First-principles data

MgCdZnO3 (space group P21, no. 4), biaxial ε∥ = -3%, (001) plane / r²SCAN / longest distance from Mg to its first shell of neighbours 1.974 Å / strain normal to the (001) plane 4.255 %
Mg5ZnO6 (space group C2/m, no. 12), biaxial ε∥ = +1.2%, (001) plane / PBEsol / longest distance from Mg to its first shell of neighbours 2.136 Å / strain normal to the (001) plane -0.803 %
Mg6O5S (space group P2/m, no. 10), -0.75% uniaxial strain parallel to [010] / PBEsol / longest distance from Mg to its first shell of neighbours 2.358 Å / mean transverse strain 0.171 %
MgCoAu (space group Amm2, no. 38), at 5 GPa / PBE / longest distance from Mg to its first shell of neighbours 3.055 Å / change in volume -4.680 %